Calculated properties

a freestanding Hf$_{0.5}$Zr$_{0.5}$O$_2$ membrane with (011) faces and 8 cation layers, derived from the monoclinic P21/c polymorph (Hf and Zr in alternate planes, at -1.5% biaxial strain, bare) was studied in PBEsol on r2SCAN+rVV10 geometries (remark: not checked against measurements), where its surface energy (mean of both faces, relative to the equally strained crystal) equals 1.58 J m⁻², its energy with respect to strain-free monoclinic bulk (P21/c) equals 465.2 meV per cation, its relative energy of the identically strained bulk counterpart (unstrained monoclinic P21/c bulk taken as zero) equals 14.8 meV per cation and its abs. face-to-face vacuum-level offset equals 0.11 eV.
Within HSE06 on r2SCAN geometries, an O atom (bonded to 4 In; 2.38 Å from the defect) at an O vacancy holding one H (charge +1; as H on metal; the missing O was bonded to 4 In; nearest metals In at 2.1 Å, In at 2.2 Å, In at 2.2 Å, In at 2.4 Å and Zn at 3.5 Å) in amorphous In-Zn oxide (In:Zn = 1:1) (remark: such values missed their lab check; a learned potential made the glass; the sign means little, as η is near 1) is found to have a ¹⁷O QCC (C_Q) of 2.23 MHz.
Within transition-state theory on r2SCAN+rVV10, the reaction HfCl4 → HfCl3* + Cl* at a full inhibitor layer of 3-hexyne (bound by hexyne → C6H9* + ½ H2; 3.3 per nm²), less one molecule per cell, on bare molybdenum(110) (1.54 nm² cell, gas at 10 Pa) (remark: not checked against measurements; from a constrained structure, not a true saddle; the rate leaves out the wait in a deeper state, so may be far too fast; the top may be a constrained point on the way into the layer; with estimated vibrations) is found to have a log10 of the site-normalized net reaction rate in s⁻¹ at 150 °C, with competing channels neglected of 2.9, a log10 of the site-normalized net reaction rate in s⁻¹ at 250 °C, with competing channels neglected of 2.3 and a log10 of the site-normalized net reaction rate in s⁻¹ at 350 °C, with competing channels neglected of 2.0.
The $\mathrm{Vac_{Si}}$–$\mathrm{H_{i}}$ pair in zinc-blende Si$_{0.5}$Ge$_{0.5}$ (an ordered alloy, charge -1, C3v symmetry) was studied in RPBE at r2SCAN's lattice (remark: the ground state's spin is unsure; another spin is lower in r2SCAN), where its H–Ge bond length at the defect (64-site supercell, single k-point) equals 1.552 Å.
Within r²SCAN, Nb-doped polar orthorhombic (Pca2_1) Hf$_{0.5}$Zr$_{0.5}$O$_2$ with Nb on 12.5% of the cation sites and compensating vacancies on 3.12% of the cation sites (stress-free, one quasi-random Zr14Hf13Nb4O64 cell) (remark: not checked against measurements) is found to have a K$_{VRH}$ of 170 GPa and a shear modulus (Voigt–Reuss–Hill average) of 98 GPa.
Within transition-state theory on ωB97M(2)//PBE0-D3(BJ), the gas-phase reaction SnH3(iBu) → SnH4 + Me2C=CH2 (remark: not checked against measurements) is found to have a log10 of the HPL rate constant k∞ in s⁻¹ at 200 °C of -22.5, a log10 of the HPL rate constant k∞ in s⁻¹ at 300 °C of -16.3 and a log10 of the HPL rate constant k∞ in s⁻¹ at 400 °C of -11.9.
a free-standing α-PbO$_2$-type (Pbcn) TiO$_2$(100) slab with 5 cation layers (indexed on a 4.5 × 5.5 × 4.9 Å cell, bare) was studied in HSE06 on r2SCAN+rVV10 geometries (remark: not checked against measurements; the k-mesh can miss a band edge), where its χ (bulk CBM, two-surface average) equals 4.74 eV.
A Zn atom (bonded to 4 O; 3.98 Å from the defect) at an O vacancy holding one H (charge +1; as H on metal; the missing O was bonded to 1 In, 1 Ga and 1 Zn; nearest metals Zn at 2.0 Å, Ga at 2.0 Å, In at 2.5 Å, Ga at 2.7 Å and Ga at 3.1 Å) in InGaZnO$_4$ (amorphous) was studied in r²SCAN (remark: not checked against measurements; a learned potential made the glass; without the cell's charged background, about 0.2 eV higher per unit of positive charge; with the core hole its sign may differ), where its initial-state Zn 1s core-level shift (CLS) from the mean Zn binding energy in the defect-free film equals 0.03 eV and its change in the atom's initial-state Zn 1s binding energy on introducing the defect equals 0.03 eV.
Within harmonic transition-state theory on rev-vdW-DF2, the Si$_2$H$_6$* + F* -> SiH$_3$SiH$_2$* + HF* step on the Si-terminated TaSi$_2$(10$\bar{1}$2) slab (remark: this method missed its lab check on barriers; a lower path, on which other bonds change too, may exist; a much lower path may exist) is found to have a 300 °C reverse rate constant per site at unit coverages, log10(k/s⁻¹) of 1.1.
Within r2SCAN+rVV10, pseudomorphic V on Fe(100) (2 monolayers) is found to have a work function of 3.60 eV, a nearest-neighbor distance from the first layer to substrate Fe of 2.46 Å, a Bader charge per atom in the first layer of 0.37 e, a magnitude of the Hirshfeld spin moment per top-layer atom of 1.92 μB and a surface d-band center vs. E$_F$, top layer of 0.80 eV.
The removal of one surface atom as H2O(g) on initially bare amorphous HfO2, after adsorbing 5.0 HCl per nm² (1.20 nm² cell) was studied in r2SCAN+rVV10 (remark: not checked against measurements; a rebuilt layer, which a real surface needn't reach; an upper bound; one patch of a glass that a learned potential made), where its lowest-energy removal cost among the sites examined, any ligands taken off the surface equals 1.70 eV.
Within RPBE on r2SCAN+rVV10 geometries, lone magnesium adatom on suspended monolayer 1H-WSe$_2$ with one oxygen dopant replacing an Se atom of the upper face (remark: the same calculation in r2SCAN+rVV10 missed its lab check) is found to have an E$_b$ at the lowest-energy site, relative to the free atom (positive = bound) of 0.32 eV, an energy at the top of the pass-through barrier, relative to the atom far from the sheet of 4.22 eV, a most favorable site energy, adatom on the perfect sheet as reference of -0.38 eV and a ΔE$_{TS}$ for passing through the sheet (ref. adatom on pristine sheet) of 4.16 eV.